[SG4] Cu₂S₂SnTe in Imm2, No. 44: volume = 22 Å³/atom
[SCAN] strontia in P6₃/mmc, No. 194: computed smallest direct gap = 3.597 eV; vs measured: SrO (NaCl structure, Fm-3m): smallest direct gap = 5.79 eV (2 K, at X)
[EAM (force field)] Al₅Ni₂Ti in P2/m, No. 10: volume = 15 Å³/atom
[HSE12] Li5PTe in P4/mmm: volume = 17 Å³/atom
[B1WC] caesium lead iodide in Cmcm, No. 63: computed band gap = 3.2 eV
[GW (G0W0 from PBE)] Ga₂IrRu in Fm3̄m, No. 225 (remark: doubtful): mean Fermi velocity = 6.481 10⁵ m/s
[r²SCAN] SnTmZn in P6₃/mmc, No. 194, same cell size and shape as TmZnAl (remark: doubtful: the run may have ended in a false, metastable or unconverged electronic or spin state): net moment = 0.5 μB/atom
[PBEsol] Sn3Ge2Si7 in Cm, +2.4% uniaxial strain along [001]: volume = 24 Å³/atom
[mTASK] Ag₂CoCu₂ in I4/mmm, No. 139, +2% equibiaxial strain in (001): density of states within about 0.2 eV of the Fermi level = 0.372 states/eV per atom, spin polarisation near the Fermi level = -34.10 %, largest spin moment on one atom = 2.007 μB
[r²SCAN+D3(BJ)] nitrogen in P6₃/mmc, No. 194, under 0.5 GPa: volume = 18 Å³/atom
[MACE-MPA-0 (machine-learned potential)] Au₃PdSr₄ in Pmm2, No. 25: energy of formation = -0.7 eV/atom
[PBEsol] rubidium ferrate in Cmcm, No. 63, ferromagnetic (001) planes stacked antiferromagnetically: largest spin moment on one atom = 1.243 μB, energy relative to the ferromagnetic start = -3.17 meV per Fe atom
[LAK] chromium(III) oxychloride, freestanding sheet, in-plane uniaxial ε = +0.5%, ⊥ shortest lattice translation: ionization energy = 6.8 eV
[mTASK] Cu2TiN2 in P-3m1: density of states within about 0.2 eV of the Fermi level = 0.162 states/eV per atom
[r²SCAN] GaIr₄La₂Sn₃ in P4̄m2, No. 115: energy of formation = -0.7 eV/atom
[PBEsol] ordered Cd₀.₅Zn₀.₅S₀.₇₅Se₀.₂₅ in R3m, No. 160: mean electron mass = 0.12 m_e
[HSE06] Co₃Ni₄Pd in Pmm2, No. 25: net moment = 1.2 μB/atom
[HSE06] Ni4BGe in P4/mmm, on the lattice of Ni4BSi: computed band gap = 0.0 eV
[r²SCAN] Ni₃PtSi₄ in Cmc2₁, No. 36, shear strain of +2.25% between the [100] and [010] directions: density of states within about 0.4 eV of the Fermi level = 0.276 states/eV per atom, energy relative to the unstrained cell = 2.274 meV/atom, shear stress = 2.552 GPa
[r²SCAN] Mg2RhAl3 in R-3m, at 15 GPa: change in volume = -11.13 %
[BEEF-vdW] Ga₅Sb₃Se₃ in Pmm2, No. 25: energy of formation = -0.3 eV/atom
[SevenNet-l3i5 (machine-learned potential)] Mn₃Ni₄Pt₄ in Immm, No. 71, -2.25% equibiaxial strain in (001) (remark: not the ground state; doubtful: it relaxed to a cell whose proportions differ from the given one's by over 8%): energy relative to the unstrained cell = 10.34 meV/atom, mean in-plane stress, positive in tension = -5.446 GPa
[RPA@PBEsol] CoPd3Ni4 in I4/mmm (remark: doubtful: it includes the strain energy of another functional's geometry): energy of formation = 0.0 eV/atom
[MACE-MPA-0 (machine-learned potential)] CoFe₅Mn₂ in P4mm, No. 99: bulk modulus = 140 GPa